TiB [Pnma], (010) surface, 9.1 Å film / r2SCAN (remark: doubtful: it includes the strain energy of another functional's geometry) / surface energy γ: 3.30 J/m²
Ta3NbC3Si [#71], neutral C monovacancy (V_C) (next to 2 Nb and 4 Ta), cell size N_atoms = 32 / r2SCAN / mean outward NN displacement Δr around the defect: 0.039 angstrom / maximum host-atom displacement Δr_max: 0.118 angstrom
fcc cobalt(111) surface, slab thickness = 12.2 Å / WC / near-Fermi-level density of states (DOS, window half-width ≈ 0.2 eV): 0.971 states/eV per atom / electron spin polarization in an energy window around E_F: -67.51 % / largest local spin magnetic moment μ_spin: 1.755 μ_B
indium sesquioxide, thin (0001)-oriented layer, approximately 10 Å thick, with Ga on the outermost In sites / PBEsol / nearest-neighbor distance averaged over all atoms: 2.012 angstrom / height difference Δz between the highest and lowest atoms: 7.171 angstrom / distance from a substituted site to the nearest host atom in the film: 1.798 angstrom